Simulation summary

Compound	Symmetry	Functional	Average phonon broadening relative to mode frequency at 300 K from the BTE with the r2SCAN functional [%]
Cs2Se2S	No. 26	Boltzmann equation in r2SCAN	14.70